monoclinic B4 Co1 Fe4 Ni1 (C2/m) was studied in r²SCAN (remark: doubtful: the cell and its end members may not have kept one structure), where its energy of mixing from Fe2NiB2 and Fe2CoB2 in the Cmmm structure equals -7.575 meV/atom.